We ran DD-RSH-CAM on the Mg_Ca defect in double perovskite calcium magnesium tungstate and found that its acceptor ionization energy (0/-) is 5.68 eV and its trap depth Ec − Et (0/-) is 0.48 eV.
We ran r2SCAN+U on the (20-1) surface of CaFeO2Cl [C2/m] (ending in OCl over Fe) and found that its perpendicular relaxation of the outermost chlorine atoms away from the slab's central plane is -0.03 Å and its perpendicular relaxation of the outermost oxygen atoms away from the slab's central plane is 0.09 Å.
We ran r²SCAN on the (100) surface plane of strontium calcium iron oxide Sr3CaFe4O12 [#38] (terminated by SrCaO2 over O and, on the other side, terminated by O over Fe2O3) and found that its avg. surface energy γs is 1.14 J m⁻² and its isotropic part of the mean tensile surface stress is 2.5 N/m.
When a neutral Mg vacancy in MgB7 [Imma] (site 4e at 0 0.25 0.63, Mg-rich) is calculated with r²SCAN, the formation energy E_f is 2.3 eV.
We ran r2SCAN+rVV10 with HSE06 band edges on the Cd_i defect in wurtzite cadmium sulphide (in the growth regime where the defect forms most readily) (remark: further charges may be stable) and found that its energy of defect formation with the Fermi level at the gap centre is 0.75 eV.
When a disordered solid solution of Sr0.75Y0.25PtSn [#62] is calculated with r²SCAN, the formation energy is -1.0 eV per atom.
We ran HSE on the (100) surface plane of RhSi3P3 [#4] (terminated by a half layer of Si over P, P, Si and Si, from the bulk band edges) and found that its electron affinity (EA) is 3.9 eV.
When the (010) surface of BaPd2S4 [P21/m] (ending in half a plane of PdS2 over BaPdS2) is calculated with r²SCAN, the work function is 5.1 eV.